Simulation summary

Task: estimate the HSE06-D3(BJ)//r²SCAN+rVV10 result for the etch step (*O)3SiF + Cl2(g) → (*O)2SiClF + *OCl (Cl2 breaking the Si-O back bond) on OH-functionalized amorphous SiO2 at 4.1 OH/nm² (Si site with initial bond lengths Si-F 1.59 Å and Si-O 1.60, 1.63, 1.63 Å, breaking the 1.63 Å bond, 1.45 nm² cell) (remark: one patch of a glass that a learned potential made; one site of one small amorphous model; the reference surface relaxed to a lower form; the surface is metastable, as it has a lower form).
Answer: calculated gap of the thin slab with its surface states (before the step) 7.41 eV, highest occupied level of the slab (before the step, relative to vacuum) -9.22 eV, lowest unoccupied level of the slab (before the step, relative to vacuum) -1.80 eV and calculated gap of the thin slab with its surface states (with the products adsorbed) 5.51 eV

Q: What does HSE06-D3(BJ)//r²SCAN+rVV10 give for the etch step (*Si)3SiH + NF2(g) → (*Si)3Si• + NHF2(g) (NF2• taking H) on Si(111), with one H on each top Si atom (1.15 nm² cell) (remark: its k-points omit Γ, so the gap may be too wide)?
A: The calculated gap of the thin slab with its surface states (before the step) is 1.85 eV, the highest occupied level of the slab (before the step, relative to vacuum) is -5.27 eV, the lowest unoccupied level of the slab (before the step, relative to vacuum) is -3.42 eV, the calculated gap of the thin slab with its surface states (at the transition state) is 1.26 eV, the calculated gap of the thin slab with its surface states (after the step, with any gaseous product gone) is 1.50 eV and the highest occupied level of the slab (after the step, with any gaseous product gone, relative to vacuum) is -5.30 eV.

Task: estimate the HSE06-D3(BJ)//r²SCAN+rVV10 result for the etch step (*Ge)2(*SiH)Ge• + F2(g) → (*Ge)2(*SiH)GeF + F(g) (the dangling bond taking F from F2) on H/Si0.5Ge0.5(100)-(2×1) at a coverage of one H on each dimer atom (cell area 1.22 nm²) (remark: its k-points omit Γ, so the gap may be too wide; one random arrangement of the alloy).
Answer: calculated gap of the thin slab with its surface states (before the step) 1.24 eV, highest occupied level of the slab (before the step, relative to vacuum) -5.15 eV and lowest unoccupied level of the slab (before the step, relative to vacuum) -3.92 eV

Q: What does HSE06-D3(BJ)//r²SCAN+rVV10 give for the etch step (*Cl)2(*O)2AlCl → the surface without it + AlCl3(g) (AlCl3 leaving; once the site has reacted with 3 HCl) on bare α-Al2O3(1-102) slab (cell area 1.22 nm²)?
A: The calculated gap of the thin slab with its surface states (before the step) is 5.80 eV, the highest occupied level of the slab (before the step, relative to vacuum) is -8.13 eV and the lowest unoccupied level of the slab (before the step, relative to vacuum) is -2.33 eV.